Calculated properties

Crystal & Space group & Functional & V/N [Å^3/atom] \\
\hline
ordered ReS0.5Se1.5 & P3m1, #156 & rev-vdW-DF2 & 19.3 \\